Calculated properties

cubic Ti6CSb2(101) [Fm-3m], film thickness 4.8 Å
functional: DFT (PBEsol)
vacuum work function: 4.1 eV

La2CoAg [P21/m], (110) surface, 10.3 Å film
functional: hybrid DFT (HSE06)
vacuum work function: 2.8 eV

hexagonal Hf2Si(10-10) [P-62m], film thickness 18.8 Å
functional: DFT (PBEsol)
electronic density of states near the Fermi level (within about 0.2 eV): 0.675 states/eV per atom

cubic Bi5Se8(001) [F-43m], film thickness 11.9 Å
functional: DFT (r2SCAN)
surface energy σ: 0.2 J m-2